Simulation summary

hexagonal YTlSe₂ (P6₃/mmc) was studied in PET-OMat-S (machine-learned potential), where its E_form equals -1.40 eV atom⁻¹.

Within r2SCAN, monoclinic Ta₂TiGeSi₅ (C2) is found to have a density ρ of 7.911 g/cm³, an average nearest-neighbour interatomic distance of 2.574 Å, a lattice constant a of 4.772 Å, a unit-cell parameter b of 8.304 Å, a unit-cell edge length c of 6.598 Å and an interaxial angle β in the conventional cell of 90.06 °.

Within LAK, triclinic Ag₂Al₂S₂TeSe (P1) (remark: doubtful: it includes the strain energy of another functional's geometry) is found to have an E_form of -0.76 eV atom⁻¹.

Within LDA, triclinic Hf₃Se₃S₂Te (P1) (remark: doubtful: it includes the strain energy of another functional's geometry) is found to have an alloy formation enthalpy from the R3 parent compounds Hf₃Se₅Te and Hf₃S₅Te of -0.222 meV atom⁻¹.